Calculated properties

r2SCAN+rVV10 predicts that an individual Mo atom on the (110) surface of Nb (remark: this method missed its lab check on metal adatoms) has an adsorption energy from the free atom (negative if bound) of -4.362 eV.
optB88-vdW//rev-vdW-DF2 predicts that SiCl2I* → SiCl2* + I* on Co/Si-terminated CoSi(100) (remark: not checked against measurements) has a reaction energy (each species adsorbed separately) of 0.19 eV.
harmonic transition-state theory on optB88-vdW//rev-vdW-DF2 gives surface decomposition of CH2CHC* to CHCHC* + H* on the Si termination of TaSi2(10-12) (remark: the same calculation in rev-vdW-DF2 missed its lab check on barriers; the surface itself rearranges) a log10 of the forward rate constant in s⁻¹ (200 °C) of 6.9, a log10 of the forward rate constant in s⁻¹ (300 °C) of 7.9, a log10 of the forward rate constant in s⁻¹ (400 °C) of 8.7 and a log10 of the backward rate constant in s⁻¹ (300 °C, per site at unit coverages) of 4.2.
HSE06 ΔSCF on r2SCAN+rVV10 geometries gives a surface Ga atom (bonded to 3 O, and to C of the adsorbate; 1.1 Å below the adsorbate-free surface's top heavy atom) beside intact adsorbed CF2 on amorphous InGaZnO4 with 6.9 OH per nm² (coverage 0.86 per nm²) (remark: its lab check passed, but had no case like this; one small patch, and a learned potential made the glass; the surface is metastable, as it has a lower form; its calibration, in a metal, may not carry over; a bond of the surface opens) a core-level Ga 2p3/2 binding energy (from the vacuum level of the adsorbate-free surface, calibrated to one measured line) of 1122.25 eV.
r2SCAN+rVV10 gives the reaction benzotriazole → C6H4N3* + H* (by N-H scission) on a-Al2O3 with an OH site density of 7.2 sites/nm² (1.11 nm² of surface per supercell) (remark: one patch of a glass that a learned potential made; other bonds change too; the slab has a lower form) a H-O distance at the transition state (a bond that the reaction forms) of 1.27 Å, a N-Al distance at the transition state (a bond that the reaction forms) of 2.64 Å, a N-H distance at the transition state (a bond that the reaction breaks) of 1.21 Å and a lower bound on the transition state's imaginary frequency of 386 cm-1.
r2SCAN + a Boltzmann size-effect model predicts that CsCl-type RuSi (space group Pm-3m) ((001) top surface, current in that plane and perpendicular to [100], single crystal with fully diffuse surfaces) (remark: not checked against measurements; its bulk resistivity comes from a calculation that missed its lab check) has a thin-film resistivity at 295 K (5 nm thick) of 18.4 μΩ cm, a thin-film resistivity at 295 K (10 nm thick) of 12.0 μΩ cm and a thin-film resistivity at 295 K (20 nm thick) of 8.28 μΩ cm.
rev-vdW-DF2//r2SCAN+rVV10 gives trimethylaluminium adsorbed on a full inhibitor layer of butanethiol (bound by BuSH → C4H9S* + ½ H2; 6.1 per nm²) on bare copper(111) (1.48 nm² of surface per supercell) (remark: not checked against measurements) a molecular adsorption energy (negative if bound) of -0.31 eV.
DFT-PBEsol predicts that wurtzite AlN with In on 8.33% of the cation sites ((0001) film at +3% biaxial strain, one quasi-random Al44In4N48 cell, uniform polarization reversal through the layered hexagonal structure) (remark: the same calculation in r2SCAN+rVV10 missed its lab check; real films switch at far lower fields) has an intrinsic coercive field from the path's steepest slope (forward) of 23.8 MV/cm and an intrinsic coercive field from the path's steepest slope (backward) of 23.8 MV/cm.